a free-standing (100) film of 6 cation layers cut from polar orthorhombic (Pca21) ZrO2, polar axis c, in-plane lattice relaxed, with areas as cut, bare
functional: LDA on r2SCAN+rVV10 geometries
remark: not checked against measurements
parent-crystal ΔE vs. bulk monoclinic (P21/c): 40.1 meV per cation

zinc-blende SiGe (F-43m), interstitial Si, an ordered alloy, charge +1, spin 1/2, about C1 symmetry, nucleus: Si with 4 Si at 2.34 to 2.41 Å and 1 Ge at 2.74 Å, part of the defect, 2.41 Å from the atom with the most spin
functional: r2SCAN on HSE06 geometries
remark: this charge is never the stable one; sensitive to the k-mesh
N↑ − N↓ in the atom's Voronoi cell: 0.009 electrons

Y,Ti-codoped polar orthorhombic (Pca2_1) Hf0.5Zr0.5O2 with Y on 6.25% and Ti on 3.12% of the cation sites and compensating vacancies on 1.56% of the O sites, stress-free, Zr15Hf14Y2TiO63 SQS supercell, one configuration
functional: HSE06 on r2SCAN+rVV10 geometries
remark: not checked against measurements
theoretical VBM–CBM gap (counting any defect levels): 4.37 eV

initially bare MgO(100) surface at HBr coverage of 8.5 nm⁻², 1.41 nm² supercell
functional: r2SCAN+rVV10
remark: a rebuilt layer, which a real surface needn't reach
mean Bader charge before modification of surface Mg bonded to 1 Br of the added atoms: 1.74 e
mean QTAIM (Bader) atomic charge of surface Mg in the modified surface, 1 added Br attached: 1.75 e
pre-modification average Mg–O back-bond distance (bonds that remain unbroken) at surface Mg sites that bind 1 added Br: 2.095 Å
mean bond distance from surface Mg carrying 1 added Br to its back-bonded O neighbors, intact bonds, after modification: 2.101 Å

reaction Ti(Cp)* → Ti* + (Cp)* on N/Ti-terminated TiN(100)
functional: harmonic transition-state theory on rev-vdW-DF2
remark: this method missed its lab check on barriers; the saddle has no imaginary mode on a rigid slab
decadic logarithm of the forward rate coefficient in s⁻¹ at 200 °C: -5.1
decadic logarithm of the forward rate coefficient in s⁻¹ at 300 °C: -2.0
decadic logarithm of the forward rate coefficient in s⁻¹ at 400 °C: 0.2
lg(k_rev/s⁻¹) at 300 °C, site-normalised, unit coverages: 12.5

Zn(C2H5)(acac) adsorbed on Rh(111), acac: acetylacetonate
functional: rev-vdW-DF2
ΔZPE of adsorption: -0.07 eV
net atoms-in-molecules (AIM) charge of the adsorbate: -0.06 e
Δφ on adsorption at 1.57 nm² per adsorbate: -0.81 eV
largest harmonic frequency of the adsorbed species: 3029 cm-1

α-quartz SiO2 (P3221), Ir on Si's site, charge 0, spin 3/2, about C1 symmetry, nucleus: Si with 4 O at 1.61 to 1.62 Å, 3.18 Å from the atom with the most spin
functional: HSE06
N↑ − N↓ in the atom's Voronoi cell: 0.008 electrons
PAW-sphere s spin population of the atom: 0.001 electrons
site-projected net spin of p character (PAW sphere): 0.002 electrons
atomic d spin population ρd (PAW sphere): 0.004 electrons

GaN (wurtzite), Mg content 8.33% and Zr content 8.33% of cation sites, fully relaxed, one Ga40Mg4Zr4N48 SQS, uniform switching through the layered hexagonal (P6_3/mmc) structure
functional: LDA
remark: not checked against measurements
transition-state energy for polarization switching, relative to the initial polar state: 330.6 meV per formula unit
energy difference between the reversed and initial states at fixed dopant positions: 3.0 meV per formula unit
half of the polarisation reversal 2P_s along the c-axis: 128.0 μC/cm2